First-principles data

Q: What does RPBE on rescaled rev-vdW-DF2 geometries give for Br in place of one Mo atom 3.1 Å below the Si-terminated tetragonal MoSi2(112) surface (Br relaxes off the site) (remark: the same calculation in rev-vdW-DF2 missed its lab check on pure metals; metastable, as a structure with a displaced host atom lies over 1 eV lower; reference state: metastable, as a structure with a displaced host atom lies lower)?
A: The energy of the impurity at this site relative to the same kind of site 5.0 Å deep (negative means more stable here) is -1.13 eV.

Task: estimate the PBEsol on r²SCAN geometries result for He interstitial at the (111) coherent twin boundary in cubic SiC [F$\bar{4}$3m, #216] (rotational twin, defect charge q = 0) (remark: not checked against measurements).
Answer: segregation energy for the most stable site in the planar fault, with negative values meaning binding -0.533 eV

Q: What does DFT-r2SCAN give for Co substituting for Zn at the (111) coherent twin boundary in cubic ZnTe [F$\bar{4}$3m, #216] (rotational twin, defect charge q = 0) (remark: not checked against measurements)?
A: The E$_{seg}$ at the site nearest the fault plane, negative for binding is 0.018 eV, the segregation energy at the lowest-energy site near the fault (negative = bound) is 0.001 eV and the change in fault energy per 1% of sites, estimated for a dilute random solid solution is 0.2 mJ/m².

Task: estimate the PBEsol on r²SCAN geometries result for Pd substituting for Ti at the unstable stacking fault for 1/2[1$\bar{1}$0] slip on (110) in cubic TiN [Fm$\bar{3}$m, #225] (remark: not checked against measurements; a lower structure may be missing).
Answer: E$_{seg}$ at the site nearest the fault plane, negative for binding -1.629 eV and segregation energy at the lowest-energy site near the fault (negative = bound) -1.602 eV